DFT results

compound  case  functional  remark  result
InGaZnO₄ with an amorphous structure  O atom (bonded to 3 In and 1 Zn; 3.93 Å from the defect) at an O vacancy holding two H (charge +2; as one H on metal and a hydroxyl; the missing O was bonded to 2 Ga and 1 Zn; nearest metals Ga at 1.8 Å, Ga at 1.9 Å, Zn at 2.5 Å, Zn at 3.9 Å and Ga at 3.9 Å)  DFT-r2SCAN  such values missed their lab check; a learned potential made the glass  quadrupole coupling C_Q of ¹⁷O -2.36 MHz; field-gradient asymmetry η 0.42
amorphous InGaZnO_x (In/Ga/Zn molar ratio 2/1/1)  O atom (bonded to 4 In at 2.08 to 2.26 Å), undefected host, quenched structure no. 3  LAK on r²SCAN geometries  such values missed their lab check; a learned potential made the glass; the sign means little, as η is near 1  quadrupole coupling C_Q of ¹⁷O -2.17 MHz